Calculated properties

| compound | symmetry | system | functional | remark | result |
|---|---|---|---|---|---|
| interstitial O near the interface of SiO2 on Si3N4 | - | 1.5 Å into the amorphous Si3N4 from interface 2, bonded to 3 Si at charge +2, bonded to 2 Si at charge -2 | TASK | one site in one model; shallow levels aren't counted; the defect moves or rebonds away from this site; its depth differs with its charge | stable charge state q at EF = EV (amorphous Si3N4) 0.00 e; equilibrium defect charge in the n-type limit, EF = EC of amorphous Si3N4 -2 e |
| an O vacancy with added NH near the interface of orthorhombic HfO2(100) on amorphous SiO2 | - | 0.7 Å into the orthorhombic HfO2 from interface 1 | HISS | one site in one model; the passivant doesn't stay bonded at the defect; its depth differs with its charge; the same calculation in HSE06 missed its lab check | CTL (+4/+2) relative to the o-HfO2 VBM 2.61 eV; CTL (+2/0) relative to the o-HfO2 VBM 2.99 eV |
| an As vacancy near the interface of pseudomorphic In0.5Al0.5As on In0.5Ga0.5As(001) | - | 3.7 Å into the In0.5Ga0.5As from interface 1, at a site bonded to 2 Ga + 2 In | hybrid DFT (HSE06) | one site in one model; not converged with the cell's size; this method missed its lab check | effective correlation energy U (negative for negative-U behavior), charge state 0 -0.08 eV; effective correlation energy U (negative for negative-U behavior), charge state -1 0.47 eV |
| the aqueous cleavage of the Sn-O bond of Sn(OH)3-OSn(OH)3 (a cluster model of SnO2) by HF | - | 4 further explicit waters, etchant at 1 mol/L, a path on which the metal first binds the new group | r²SCAN-D4/SMD//B3LYP-D4 | this method missed its lab check; includes the metal's uptake of water; the metal may hold too few waters; forms with a further bridge, which can be much lower, were left out | ΔG(separated reactants → product complex) at 25 °C -125.5 kJ mol⁻¹ |
| hydrogen-passivated Si(100)-2×1 surface with a single H on every dimer atom | - | C atom (in C9H17N2Zr; bonded to H, 2 C and Zr; one of 5 alike) of the adsorbed product of the step Si-H* + ZrCp(NMe2)3 → Si-Zr(C5H5)(NMe2)2* + HNMe2, surface coverage 0.85 nm⁻² | PBEsol ΔSCF on r²SCAN+rVV10 geometries | its lab check passed, but had no case like this; the product may have lower forms | C 1s core-level binding energy (CLBE, from the surface's pre-adsorption vacuum level, aligned to one measured peak) 289.74 eV |
| a-In-Ga-O (cation ratio In:Ga = 1:5) | - | Ga atom (bonded to 4 O; 3.87 Å from the defect) at interstitial H (charge +1; as a hydroxyl; nearest metals Ga at 2.3 Å, Ga at 2.5 Å, In at 2.5 Å, Ga at 2.6 Å and Ga at 3.0 Å) | DFT (r2SCAN) | not checked against measurements; a learned potential made the glass; without the cell's charged background, about 0.2 eV higher per unit of positive charge; with the core hole its sign may differ | Ga 1s binding energy shift in the initial-state approximation, relative to the Ga mean in the pristine film -0.16 eV; Ga 1s BE shift (initial state only, same atom, defective minus pristine) 0.06 eV |
| aqueous-phase scission of the Si–Si bond in SiH3-SiH3 (a molecular model of silicon) by HF | - | microsolvated by 6 extra waters, 1 mol/L etchant, associative route, not the most favorable path found | ωB97M-V/C-PCM//B3LYP-D4 | this method missed its lab check; rough, as a constrained structure stands in for a saddle | ΔG‡(25 °C, largest rise from reactants or any earlier minimum) 119.9 kJ mol⁻¹ |
| bare In0.5Ga0.5As(110) | - | surface Ga atom (bonded to 3 As, and to F of the adsorbate; 0.5 Å below the adsorbate-free surface's top heavy atom) beside reacted SF6 (split into F3S (with no bond to the surface), F (on In), F (on As) and F (on Ga)), coverage 0.69 per nm² | r²SCAN ΔSCF on r²SCAN+rVV10 geometries | its lab check passed, but had no case like this; the alloy is an ordered stand-in; other products may be lower | Ga 2p3/2 core-level shift with respect to the substrate line 0.10 eV; Ga 2p3/2 CLS in the initial-state approximation, relative to the substrate peak -0.30 eV; final-state (screening) contribution to the Ga 2p3/2 binding energy shift from the substrate line 0.40 eV |
| free-standing (100) film of 6 cation layers cut from body-centred tetragonal (P42/mnm) ZnO | - | hkl for a 5.5 × 5.5 × 3.3 Å cell, 2×1 in-plane cell, +2 H2O per face per 36 Å² | r²SCAN+rVV10 | not checked against measurements | mean cation–O bond length for 3-coordinate O at the surface 1.92 Å; average Bader charge on surface O atoms bonded to 3 cations -1.25 e; mean cation–O bond length for 4-coordinate O at the surface 1.98 Å; average Bader charge on surface O atoms bonded to 4 cations -1.27 e; mean d(M–OH) for surface OH bonded to 1 cation 1.95 Å; average net charge from Bader analysis of surface OH coordinated to 1 metal center -0.69 e |
| BN | F-43m, cubic | Si–C defect pair (SiB–CB), charge +1, spin 1/2, about Cs symmetry, nucleus: Si with 4 N at 1.63 to 1.69 Å, part of the defect, 2.84 Å from the atom with the most spin | DD-PBE0 on HSE06 geometries | this charge is never the stable one; the isotropic part lacks core polarization | isotropic HFCC of ²⁹Si 6.50 MHz; ²⁹Si dipolar hyperfine coupling T (A∥ = a_iso + 2T) 0.58 MHz |
| amorphous oxide with a metal composition of In:Ga:Zn = 2:3:1 | - | H atom (neighbours Ga at 1.62 Å (which has 3 O), In at 2.17 Å (5 O); nearest O at 2.66 and 2.78 Å) at an O vacancy holding one H (charge 0; as H on metal; the missing O was bonded to 1 In, 2 Ga and 1 Zn; nearest metals Ga at 1.8 Å, Ga at 2.2 Å, In at 2.4 Å, Zn at 2.9 Å and Ga at 3.6 Å) | HSE06 on r²SCAN geometries | a learned potential made the glass; it may ionize in a larger cell; this form is never the stable one in HSE06 | s-orbital spin population in the atom's PAW sphere 0.001 electrons |
| amorphous oxide with a metal composition of In:Ga:Zn = 1:4:1 | - | Ga atom (bonded to 5 O; 3.37 Å from the defect) at an O vacancy holding one H (charge -1; as H on metal; the missing O was bonded to 1 In and 2 Ga; nearest metals In at 1.8 Å, Ga at 1.8 Å, Ga at 2.4 Å, Ga at 3.2 Å and Ga at 3.3 Å) | HSE06 on r²SCAN geometries | such values missed their lab check; a learned potential made the glass; metals trap two of the electrons, and in HSE06 such forms are almost never as stable as charge +1; the sign means little, as η is near 1 | ⁷¹Ga C_Q 19.0 MHz |
| interstitial O near the interface of Al2O3 on GaN(0001) | - | 5.1 Å into the amorphous Al2O3 from interface 2, the N face, (000-1), of GaN against Al2O3, bonded to 2 Al + 1 O at charge 0, bonded to 3 Al at charge -2 | DFT (r2SCAN) | one site in one model; a metastable level in HSE06; the defect moves or rebonds away from this site; its depth differs with its charge; the same calculation in HSE06 missed its lab check | ε(0/-1) − E_VBM, GaN 0.67 eV; ε(-1/-2) − E_VBM, GaN 0.43 eV |
| w-AlN | - | vacancy–Li defect pair (VN–LiAl), charge 0, spin 1/2, about Cs symmetry, nucleus: Al with 4 N at 1.88 to 1.91 Å, 3.0 Å from the atom with the most spin, mean of 2 alike | r²SCAN on HSE06 geometries | - | e²qQ/h of ²⁷Al -2.45 MHz; site spin magnetisation (Voronoi-cell integration) 0.003 electrons |
| ScI3 on Al/Sc-terminated Al3Sc(111) in the presence of preadsorbed hydrogen (10.3 × 10¹⁴ atoms/cm²) | - | slab cell with a surface area of 1.16 nm² | rev-vdW-DF2 | this method missed its lab check on clean surfaces | energy of adsorption (negative = exothermic) -2.80 eV; weakening of adsorption relative to the clean surface (positive if weaker) 0.80 eV |
| bare β-Mo2N(001) | - | ordered monolayer of the thiol C6H6S (R-SH → RS* + ½ H2, R = phenyl), 3.69 molecules per nm², 2 per cell | r²SCAN+rVV10 on rev-vdW-DF2 geometries | this kind of calculation missed its lab check; r2SCAN+rVV10's magnetism here may be an artefact; such changes were mostly too negative; a ring has leant over, and binds through its carbons | Φ_coated − Φ_uncoated -0.78 eV |
| polar Pca2₁ phase of HfO2 with 3.12 cat.% La and H on 1.56% of anion sites | - | no applied stress, one quasirandom Hf31LaO63H supercell, single-domain homogeneous reversal, Pbcm-mediated, O crossing from one side of the cation planes to the other | r²SCAN+rVV10 | this method missed its lab check; real films switch at far lower fields | intrinsic coercive field from the maximum slope of the switching path, forward 17.3 MV/cm; intrinsic coercive field for backward switching, from the steepest slope of the energy path 17.3 MV/cm |
| diamond (C) | - | substitutional Zr (ZrC), charge +1, spin 1/2, about Cs symmetry, nucleus: C with 4 C at 1.51 to 1.54 Å, 3.61 Å from the atom with the most spin, mean of 2 alike | DD-PBE0 on HSE06 geometries | - | ¹³C isotropic hyperfine parameter a_iso 7.07 MHz; dipolar ¹³C hyperfine coupling constant T (A∥ = a_iso + 2T) 1.39 MHz; site spin magnetisation (Voronoi-cell integration) 0.010 electrons |
| amorphous oxide with a metal composition of In:Ga:Zn = 1:1:4 | - | O atom (neighbours Zn at 1.97 Å (which has 4 O), Zn at 2.00 Å (4 O), Zn at 2.05 Å (4 O), Zn at 2.16 Å (3 O); 2.59 Å from the defect) at an O vacancy with one H 2.1 Å away (charge -1; as H on metal; the missing O was bonded to 1 Ga and 2 Zn; the metals nearest to the vacant site are Ga at 1.5 Å, Zn at 1.6 Å, Zn at 1.9 Å, Ga at 3.3 Å and Zn at 3.4 Å) | r²SCAN ΔSCF | not checked against measurements; a learned potential made the glass; it may ionize in a larger cell; metals trap two of the electrons, and in HSE06 such forms are almost never as stable as charge +1; without the cell's charged background, about 0.2 eV higher per unit of positive charge | XPS chemical shift ΔEb of the O 1s level relative to its mean in the defect-free film -0.53 eV |
| tantalum nitride TaN | P-62m, hexagonal | dissolved Ni, element-rich limits at μi = μi(pure element) or where a vacancy formation energy reaches zero, other compounds neglected | RPBE on r²SCAN geometries | the same calculation in r2SCAN missed its lab check; may not be converged with the cell's size; this route is in doubt | Ta-rich equilibrium activation enthalpy of diffusion via V_Ta, with its most stable site as the zero of energy 5.32 eV; equilibrium Ea for Ta-vacancy-assisted diffusion from the ground-state site, N-rich 3.35 eV |
| hydrogenated a-SiC containing 42 atom % H (Si40C44H60 supercell) | - | reaction Si-H + H2S → Si-SH + H2 of one molecule with one Si-H bond, one typical site, r(Si–H) = 1.49 Å, CN of attacked Si = 2 H + 2 C, CN of leaving H = 1 Si | PBE0-D3(BJ) on r²SCAN+rVV10 geometries | the glass is a bond-switching model | calculated zone-centre energy gap of the cell prior to the molecule's arrival 4.32 eV; calculated Γ-point band gap of the supercell in the pre-reaction complex 4.27 eV; calculated zone-center band gap of the transition-state supercell 4.22 eV; calculated HOMO–LUMO gap of the product cell at Γ 4.27 eV |
| gaseous InMe2 | - | name: dimethylindium | binary-encounter-Bethe (BEB) theory on Hartree-Fock orbitals with an ωB97M-V threshold | this method missed its lab check | peak total electron-impact ionisation cross-section 10.7 Å² |
| α-cristobalite SiO2(101) with 4.9 single silanols per nm² | - | O atom (in C9H17N2O3Ti; bonded to 2 O) of the adsorbed product of the step O-Ti(C5H5)(NMe2)2* + O3 → O-Ti(NMe2)2(C5H5O3)* (earlier: TiCp(NMe2)3 binds at O-H and loses NMe2 as HNMe2), coverage 0.61 per nm² | HSE06 ΔSCF on r²SCAN+rVV10 geometries | its lab check passed, but had no case like this; the product may have lower forms; less sure, as electrons probably drifted into a level that the hole pulls down | O 1s core-level binding energy (CLBE, from the surface's pre-adsorption vacuum level, aligned to one measured peak) 540.58 eV; O 1s core-level shift with respect to the substrate line 2.63 eV |
| zinc-blende GaAs | F-43m, cubic | Ga–B defect pair (GaAs–BGa), charge +1, spin 1/2, about Cs symmetry, nucleus: B with 1 Ga at 2.09 Å and 3 As at 2.14 to 2.16 Å, part of the defect, 2.09 Å from the atom with the most spin | DD-PBE0 on HSE06 geometries | probably depends on the cell's size | isotropic hyperfine parameter a for ¹¹B -9.02 MHz; dipolar hyperfine coupling T of ¹¹B (A∥ = a_iso + 2T) -0.28 MHz; ¹¹B quadrupolar coupling constant CQ -0.95 MHz; site spin magnetisation (Voronoi-cell integration) -0.003 electrons |